Simulation summary

PET-MAD-S 1.6+D3(BJ) (machine-learned potential) run on RbK4AuP2 (rubidium potassium gold phosphide) (R-3m) finished: ΔE_f = -0.53 eV per atom